[HSE06] monoclinic Rb2MgZn2Se4 (C2/m), (010) facet, 8.0 Å slab: electron affinity = 2.7 eV
[r2SCAN] monoclinic Sc3NO3 (P21/m), (010) facet, 7.8 Å slab: electron affinity = 2.8 eV
[PBEsol] orthorhombic CsLi2Sb (Pmmn), (100) facet, 14.3 Å slab: electron affinity = 2.4 eV
[HSE06] monoclinic ordered AgGaS0.5Se1.5 (C2), (100) facet, 5.4 Å slab: electron affinity = 4.1 eV
[LDA] plumbous chloride (PbCl2), (001) film, roughly 9 angstroms thick: electron affinity = 3.5 eV
[rev-vdW-DF2] Cu2CrSe4 (P-42m), sheet, 2 layers: electron affinity = 5.0 eV
[PBEsol+D3(BJ)] rhombohedral CdInSbS (R3m), (11-20) facet, 11.0 Å slab: electron affinity = 3.9 eV
[r2SCAN] rhombohedral ordered GaP0.2As0.6Sb0.2 (R3m), (11-20) facet, 4.0 Å slab: electron affinity = 3.6 eV
[HISS] Cd2Zn2S3Se (R3m), (11-20) surface, 4.0 Å film: electron affinity = 3.3 eV
[r2SCAN+D3(BJ)] HfTeSe4, sheet: electron affinity = 4.5 eV
[r2SCAN] monoclinic tantalum(IV) oxide (TaO2) (P21/c), (010) facet, 4.8 Å slab: electron affinity = 4.2 eV
[r2SCAN] LaSbO4 (C2/c), (001) surface, 4.1 Å film: electron affinity = 2.9 eV
[SCAN+rVV10] rhombohedral RbK4CuSb2 (R-3m), (11-20) facet, 11.8 Å slab: electron affinity = 2.1 eV
[HISS+SOC] monoclinic YAgS2 (C2/m), (110) facet, 11.5 Å slab: electron affinity = 2.6 eV
[r2SCAN] Fr2Te3 (Cmc21), (110) surface, 13.9 Å film: electron affinity = 3.0 eV
[HSE06] trigonal TiSnPtSe6 (P312), sheet, N = 4 layers: electron affinity = 5.2 eV
[HSE06] trigonal K2AgVCl6 (P-3m1), (10-10) facet, 17.8 Å slab: electron affinity = 3.7 eV
[LDA] rhombohedral ordered Hg0.2Zn0.8S0.2Te0.8 (R3m), (11-20) facet, 6.4 Å slab: electron affinity = 3.9 eV
[PBEsol+D3] beta-diarsenic tritelluride, sheet, N = 3 layers: electron affinity = 4.3 eV
[r2SCAN+D4] monoclinic MgBi2O4 (C2/m), (010) facet, 5.0 Å slab: electron affinity = 3.3 eV
[r2SCAN+D3(BJ)] orthorhombic copper indium disulfide (CuInS2) (Pna21), (010) facet, 7.7 Å slab: electron affinity = 4.2 eV; vs observed: CuInS2 (chalcopyrite, I-42d): electron affinity = 4.04 eV
[HSE06+D3] MgPbBr4 (P2/m), sheet, 2 layers: electron affinity = 3.4 eV
[r2SCAN+D3(BJ)-ATM] monoclinic InSbS2Se (P21/m), sheet, N = 2 layers: electron affinity = 4.3 eV
[BEEF-vdW] rhombohedral Ga5N2P2Sb (R3m), (11-20) facet, 3.6 Å slab: electron affinity = 3.7 eV